DFT results

r2SCAN gives Y3Pd2(11-20) (No. 148) an electron work function of 2.9 eV.

HSE06 gives Hf7WO16 (No. 1) a calculated band gap of 3.0 eV.

r2SCAN+rVV10 gives K4HgAs2(10-17) (No. 166) a surface energy σ of 0.3 J m⁻².

r2SCAN gives DyMgAg (No. 189) a shear modulus G of 19 GPa and a modulus of elasticity of 52 GPa.

HSE06 gives Sm3WO7 (No. 20) (remark: 4f levels left out) a calculated band gap of 1.4 eV.

r2SCAN+rVV10 gives Na2Zn2S3(20-1) (No. 15) a surface energy σ of 0.5 J m⁻².

r2SCAN+rVV10 predicts that the (10-1) surface of Ag3SeF2 (P21/c) has a surface energy σ of 0.6 J m⁻².

r2SCAN predicts that Tl2CdTe2 (No. 72) has a net magnetization of 0.0 Bohr magnetons per atom.

the study of a defect in HSE06 (with r2SCAN's lattice and size correction) gives interstitial Br (Br_i) in Tm2TiO5 (No. 62) (remark: 4f levels left out) a donor level below the CBM (HSE06) of 3.63 eV, an acceptor transition level of the defect above the valence band maximum (HSE06) of 1.64 eV and a distance of the deepest charge transition level from the closer band edge, calculated with HSE06 of 1.64 eV.

r2SCAN+rVV10 predicts that the neutral In vacancy (V_In) in Pr2InTe (No. 166) (remark: 4f moments left out) has a vacancy-induced change in total magnetic moment of 0.00 Bohr magnetons.

r2SCAN gives Sr4BiV6WO22 (No. 1) a volume per atom of 14 Å³ per atom.

r2SCAN gives Sc3Se2S (No. 71) a heat of formation of -1.9 eV atom⁻¹.

r2SCAN+rVV10 gives the neutral Cl vacancy (V_Cl) in CoZr6Cl15 (No. 229) a vacancy-induced change in total magnetic moment of 0.00 Bohr magnetons.

r2SCAN predicts that the (210) surface of rock-salt InAs (Fm-3m) has a surface energy σ of 0.5 J m⁻². In experiments on InAs (F-43m), the surface energy is 0.43 J/m² (single crystal, (110) face, indentation).

r2SCAN gives YBiTe3 (No. 160) an ε_elec from r2SCAN of 12.95.

r2SCAN predicts that TiTa3Nb3 (P21/m) has a bulk modulus B of 175 GPa.

RPBE predicts that Pt5ZnAl2(221) (No. 65) has an E_ads of CO (RPBE) of -1.44 eV, an E_ads of COOH (RPBE) of -1.14 eV and an E_ads(CO) − E_ads(COOH) (RPBE) of -0.30 eV.

r2SCAN gives the (101) surface of LiSr3Zr4(AsO4)8 (P1) a surface energy σ of 0.5 J m⁻².

PBEsol predicts that LaMgGeSi (I41/amd) (compare: mixture) has a GGA-PBEsol atomic volume of 21.45 Å³ per atom and a formation energy calculated with the PBEsol functional of -0.668 eV atom⁻¹.

r2SCAN gives Y5Cu2Bi (No. 140) a shear modulus G of 22 GPa and a modulus of elasticity of 58 GPa.

r2SCAN gives the (211) surface of Co2AlGe (Fm-3m) a surface energy σ of 1.9 J m⁻².

r2SCAN gives Sr2PtAs2 (C2/m) a shear modulus G of 31 GPa and a modulus of elasticity of 80 GPa.

the study of a defect (r2SCAN, along one configuration coordinate) predicts that a Be dopant on a Ga site (Be_Ga) in CaGa2S4 (No. 14) has a defect luminescence FWHM at room temperature of 0.58 eV and a Huang–Rhys parameter S of the defect center of 31.7.

r2SCAN predicts that Hf2NbSi2 (P4/mbm) has a volume per atom of 17 Å³ per atom.

r2SCAN predicts that Hf3AlC2 MAX phase has a ρ_calc of 10.64 g/cc, a cohesion energy of 7.22 eV atom⁻¹ and an electronic DOS g(EF) of 0.22 per eV per atom. When it is measured, the density is 10.65 g/cm³ (theoretical density from lattice parameters).

r2SCAN gives Nb2CP (No. 194) a shear modulus G of 148 GPa and a modulus of elasticity of 366 GPa.

r2SCAN predicts that MgGeP2(116) (No. 122) (remark: may be polar) has a surface energy σ of 0.9 J m⁻².

r2SCAN predicts that Ca3TaO6(11-23) (No. 148) has a surface energy σ of 0.7 J m⁻².

revTPSS gives Zr2TaCo2 (No. 71) a volume per atom of 17 Å³ per atom.

r2SCANh predicts that AlSb (F-43m) has a calculated Eg (direct) of 2.52 eV, a ρ_calc of 4.22 g/cc and an E_hull (compound itself excluded from the hull) of -307 meV per atom. As measured, it has a smallest direct gap of 2.22 eV (single crystal, 300 K, p-type, electroreflectance) and a density of 4.26 g/cm³ (300 K).

r2SCAN gives 6H-Ba3InRu2O9 a net magnetization of 0.0 Bohr magnetons per atom.

r2SCAN+rVV10 predicts that AgZnB4C16N16 (No. 12) has a heat of formation of 0.3 eV atom⁻¹.